First-principles data

Task: estimate the r2SCAN+rVV10 result for the reaction Si-O + NH3 → Si-NH2 + H-O of one molecule with one Si-O bond in amorphous phase of Y₂Si₂O₇ (for cleavage of an individual 1.61 Å Si–O bond chosen for a low-lying transition state, target Si bearing 4 O, departing O shared by 1 Si and 2 Y at 88° and 141° to that bond) (remark: a learned potential made the glass; the highest of 2 saddles; the attacked bond doesn't fully break).
Answer: calculated E_LUMO − E_HOMO at Γ for the TS cell 4.67 eV

Task: estimate the PBE0-D3(BJ) on r2SCAN+rVV10 geometries result for the reaction Al-O + H2 → Al-H + H-O of one molecule with one Al-O bond in amorphous Zr2Al2O7 (at one 1.73 Å bond picked as typical, with the attacked Al bonded to 4 O, and the leaving O to 2 Al and 1 Zr at angles of 117° and 130° to the bond) (remark: a learned potential made the glass).
Answer: calculated band gap at Γ of the host cell before the molecule is added 6.10 eV and calculated Γ-point band gap of the supercell in the pre-reaction complex 6.02 eV

Q: What does PBE0-D3(BJ) on r2SCAN+rVV10 geometries give for the reaction Al-O + HCl → Al-Cl + H-O of one molecule with one Al-O bond in amorphous phase of Al₃O₃N (single representative site, d(Al–O) = 1.76 Å, attacked Al coordination: 2 O + 2 N, leaving O coordination: 3 Al, ∠Al–O–Al = 93° and 137° to the breaking bond) (remark: a learned potential made the glass)?
A: The calculated band gap at Γ of the host cell before the molecule is added is 5.47 eV and the calculated Γ-point band gap of the supercell in the pre-reaction complex is 5.58 eV.

Q: What does PBE0-D3(BJ) on r2SCAN+rVV10 geometries give for the reaction Si-H + HBr → Si-Br + H2 of one molecule with one Si-H bond in hydrogenated amorphous silicon carbon nitride (SiCN:H) with 21 at.% H (model composition Si₄₆N₃₂C₂₆H₂₈) (at one 1.49 Å bond picked for a low transition state, with the attacked Si bonded to H at 1.49, N at 1.77, C at 2.01 and C at 2.08 Å, and the leaving H to 1 Si) (remark: the glass is a bond-switching model; this glass's gap and easiest reactions may be those of defects; the molecule splits at another bond first)?
A: The calculated Eg (supercell, Γ, product state) is 3.16 eV.

Task: estimate the r2SCAN+rVV10 result for the reaction S-S + HCl → S-Cl + H-S of one molecule with one S-S bond in amorphous phase of GeS₂ (d(S–S) = 2.05 Å, site selected for a low-lying TS, attacked S (1 S + 1 Ge), leaving S (1 S + 1 Ge, at 100° to the bond)) (remark: a learned potential made the glass; the highest of 2 saddles; the attacked bond doesn't fully break).
Answer: calculated E_LUMO − E_HOMO at Γ for the TS cell 1.78 eV